Simulation summary

## Pb2BiTaO6 (Pmm2)
GGA-PBE results
harmonic mean of the directional hole effective masses: 1.313 m_e

## SnSi₄Ge₅ (I4̄m2)
GFN1-xTB (tight binding) results
remark: doubtful: the gap is so narrow that the bands may be inverted
harmonic mean of the directional hole effective masses: 0.145 m_e

## CsInP₂S₆ (Imm2)
GGA-PBE results
remark: doubtful
harmonic mean of the directional hole effective masses: 0.951 m_e

## rock-salt PbSe, under 4 GPa pressure
r²SCAN results
harmonic mean of the directional hole effective masses: 0.104 m_e
m.p.: 1647 K
experimental value: PbSe (Fm-3m) at ambient pressure: hole mass = 0.34 m_e (300 K); PbSe (rocksalt, Fm-3m) at ambient pressure: melting point = 1062 °C

## CuPt-type InGaP₂
WC results
harmonic mean of the directional hole effective masses: 0.156 m_e

## CdSnMgO₃ (Pmm2)
revTPSS results
harmonic mean of the directional hole effective masses: 1.341 m_e

## Cd₂HfSnO₆ (R3)
r²SCAN results
harmonic mean of the directional hole effective masses: 2.509 m_e

## ZrSSe (C2/m), at the lattice parameters of SnSSe
r2SCAN+D3(BJ) results
harmonic mean of the directional hole effective masses: 0.376 m_e

## Be₂ZnCd₃O₆ (P1)
GGA-PBEsol results
remark: doubtful
harmonic mean of the directional hole effective masses: 0.456 m_e

## rock-salt SrSe (Fm-3m), +1% biaxial strain in the (001) plane
GLLB-SC results
harmonic mean of the directional hole effective masses: 0.529 m_e

## Y₃InGaN₅ (R3m)
GGA-PBE results
harmonic mean of the directional hole effective masses: 0.655 m_e

## SnCdO₂ (P4mm)
r2SCAN+D3(BJ) results
harmonic mean of the directional hole effective masses: 0.778 m_e

## MgAl₂SnO₆ (R32)
GGA-PBEsol results
harmonic mean of the directional hole effective masses: 0.647 m_e

## thortveitite-type Mg2As2O7 (C2/m)
GGA-PBEsol results
harmonic mean of the directional hole effective masses: 1.326 m_e

## Y3ScIn4B4N12 (P3m1)
GGA-PBEsol results
remark: doubtful
harmonic mean of the directional hole effective masses: 3.129 m_e

## TaVO₅ (Pm)
GGA-PBE results
harmonic mean of the directional hole effective masses: 2.015 m_e